{"compound": "polar Pca2₁ phase of ZrO₂ with 3.12 cat.% Sr and compensating vacancies on 1.56% of O sites", "system": "(111) film at +2% biaxial strain, one quasi-random Zr31SrO63 cell, single domain, axis 1 the long one and 3 along the polarization as counted from fluorite", "method": "r2SCAN", "remark": "not checked against measurements", "elastic constant C44 [GPa]": 73, "elastic constant C55 [GPa]": 53, "elastic constant C66 [GPa]": 87}
{"compound": "amorphous In-Ga-Zn oxide (In:Ga:Zn = 5:1:3)", "system": "12 O atoms (those within 4 Å of the defect) at an O vacancy (charge +2; the missing O was bonded to 3 In and 1 Zn; nearest metals In at 2.3 Å, In at 2.3 Å, Zn at 2.6 Å, In at 2.6 Å and In at 3.7 Å)", "method": "r2SCAN", "remark": "not checked against measurements; a learned potential made the glass; without the cell's charged background, about 0.2 eV higher per unit of positive charge", "mean initial-state O 1s binding-energy shift (relative to the same atoms without the defect) [eV]": 0.29}
{"compound": "amorphous Si4O5N2", "system": "one HCl molecule, at one cell's lowest site, centred 3.14 Å from the nearest atom of the undisturbed glass, closest contact H to O 1.89 Å", "method": "r2SCAN+rVV10", "remark": "not checked against measurements; a learned potential made the glass; for the intact gas, which may also react with the glass", "solution energy (from the free gas, negative if bound) [eV]": -0.48, "zero-point correction to the solution energy [eV]": 0.05}
{"compound": "WC", "space_group": "P-6m2", "system": "WC-type structure, in tension along [10-10], other stresses relaxed", "method": "r2SCAN", "stiffness of the softest long-wavelength acoustic wave (at 20% tensile strain) [GPa]": 32.3}
{"compound": "aqueous conversion of [Fe(C3H4N2)(OH)(H2O)4]²⁺ (octahedral, sextet, ligand bound by 1 ring N, protonated at ring N) to [Fe(C3H4N2)(OH)(H2O)3]²⁺ (trigonal bipyramidal, sextet, ligand bound by 1 ring N, protonated at ring N)", "system": "balanced by liquid water; ligand, in any protonation state: imidazole", "method": "r2SCAN-D4/SMD//B3LYP-D4 with no outer waters", "remark": "not checked against measurements", "standard Gibbs energy change at 25 °C [kJ/mol]": 23.9}
{"compound": "amorphous In-Ga-Zn oxide (In:Ga:Zn = 2:2:1)", "system": "O atom (bonded to 1 In, 1 Ga and 2 Zn at 1.91 to 2.34 Å), defect-free, quenched sample 5", "method": "r2SCAN", "remark": "such values missed their lab check; a learned potential made the glass", "quadrupole coupling C_Q of ¹⁷O [MHz]": -1.83, "field-gradient asymmetry η": 0.21}
{"compound": "pristine Ru(0001)", "system": "1,2-ethanedithiol adsorbed, 1.01 nm² cell", "method": "rev-vdW-DF2//r2SCAN+rVV10", "remark": "this method missed its lab check on desorption", "molecular adsorption energy (negative if bound) [eV]": -2.58}
{"compound": "β-phase Si₃N₄(0001) with surface group densities of 6.0 nm⁻² (NH₂) and 6.0 nm⁻² (NH)", "system": "reaction N-Ta(NMe2)4* + NH3 → N-Ta(NH2)(NMe2)3* + HNMe2 (co-reactant's ligand exchange; following N-H* + Ta(NMe2)5 → N-Ta(NMe2)4* + HNMe2; the grafted Ta is bonded to one NH of the surface), 1.50 nm² cell", "method": "transition-state theory on HSE06-D3(BJ)//r2SCAN+rVV10", "remark": "r2SCAN+rVV10 missed its lab check on barriers", "log10 of the rate of crossing the barrier in s⁻¹ (from the gas at 1 Torr, per free site, 100 °C)": -6.6, "log10 of the rate of crossing the barrier in s⁻¹ (from the gas at 1 Torr, per free site, 200 °C)": -4.9, "log10 of the rate of crossing the barrier in s⁻¹ (from the gas at 1 Torr, per free site, 300 °C)": -3.7, "log10 of the rate of crossing the barrier in s⁻¹ (from the gas at 1 Torr, per free site, 400 °C)": -2.9, "log10 of the rate constant of crossing the barrier in s⁻¹ (from the adsorbed state, 100 °C)": -0.8, "log10 of the rate constant of crossing the barrier in s⁻¹ (from the adsorbed state, 200 °C)": 1.7}
{"compound": "gas-phase dissociative ionization e⁻ + Rh(NMe2)2 → Rh(NMe2)⁺ + NMe2 + 2 e⁻", "method": "ωB97M-V//ωB97X-D3(BJ)", "remark": "not checked against measurements; a ground state's spin is unsure", "thermochemical threshold energy at 0 K [eV]": 9.24}
{"compound": "supported Mo_5 cluster on bare NiAl(110)", "system": "unreacted with the surface", "method": "RPBE", "remark": "the same calculation in r2SCAN+rVV10 missed its lab check", "energy of the heaped or upright form less the flat-lying form [eV]": -0.10}
{"compound": "Ge–H bond cleavage by H2O in the GeH(SiH₃)₂–H cluster model of SiGe in aqueous solution", "system": "3 further explicit waters, in pure water, direct path with no adduct", "method": "DLPNO-CCSD(T)/CBS//B3LYP-D4 plus ωB97M-V/SMD solvation", "remark": "this method missed its lab check", "Gibbs energy of the reactant complex relative to the separated reactants (25 °C) [kJ/mol]": 23.9, "Gibbs energy of the transition state relative to the separated reactants (Ge-O forms, Ge-H breaks and 4 H transfers, 25 °C) [kJ/mol]": 210.4, "Gibbs energy of the product complex relative to the separated reactants (25 °C) [kJ/mol]": 33.3}
{"compound": "cadmium telluride", "space_group": "F4̄3m, No. 216", "system": "in tension along [100], other stresses relaxed", "method": "r2SCAN", "remark": "past the first instability in r2SCAN", "transverse strain (perpendicular to the load and to [010], at 32.5% tensile strain) [%]": -9.1, "transverse strain (perpendicular to the load and to [010], at 35% tensile strain) [%]": -9.5, "transverse strain (perpendicular to the load and to [010], at 37.5% tensile strain) [%]": -9.8, "transverse strain (perpendicular to the load and to [010], at 40% tensile strain) [%]": -10.2, "transverse strain (perpendicular to the load and to [010], at 42.5% tensile strain) [%]": -11.0, "transverse strain (perpendicular to the load and to [010], at 45% tensile strain) [%]": -11.8}
{"compound": "YSn2", "space_group": "Cmcm", "system": "r2SCAN structure, axes c < a < b", "method": "LAK", "ballistic conductance per area (across the (111) plane) [×10¹⁵ S/m²]": 0.476}
{"compound": "a-GaZnO (Ga:Zn = 1:2)", "system": "Ga atom (bonded to 4 O; 3.91 Å from the defect) at an O vacancy (charge 0; the missing O was bonded to 4 Zn; nearest metals Zn at 1.5 Å, Zn at 1.5 Å, Zn at 1.8 Å, Ga at 2.9 Å and Zn at 3.0 Å)", "method": "HSE06 on r2SCAN geometries", "remark": "such values missed their lab check; a learned potential made the glass; the sign means little, as η is near 1", "quadrupole coupling C_Q of ⁷¹Ga [MHz]": 9.8}
{"compound": "amorphous MoO3 with 4.1 OH per nm² (a model of molybdenum's native oxide)", "system": "bis(dimethylamino)dimethylsilane adsorbed, 1.46 nm² cell", "method": "r2SCAN+rVV10", "remark": "an electron probably moves on adsorption; one patch of a glass that a learned potential made; the adsorbed molecule is an ion", "change in the cell's dipole moment on adsorption (positive if its positive end points outward) [e Å]": 0.93, "zero-point correction to the adsorption energy [eV]": 0.02, "harmonic entropy of adsorption (250 °C, 1 bar) [J/(mol K)]": -187}
{"compound": "SiCl₄ adsorbate on a bare m-ZrO₂(1̄11) slab", "system": "coverage 0.75 per nm², reacted: split into SiCl3 (on O and Zr) and Cl (on Zr), 1 Si-Cl bond opened", "method": "HSE06-D3//r2SCAN+rVV10", "remark": "not checked against measurements; other products may be lower", "reactive adsorption energy from the gas (negative if exothermic) [eV]": -3.15}